DFT results

Calculations on CrCuSeTe in No. 156 (under uniaxial strain of +1.6% in the [0001] direction) with DFT (PBEsol) (remark: doubtful) yield a uniaxial stress σ (positive in tension) of 0.962 GPa.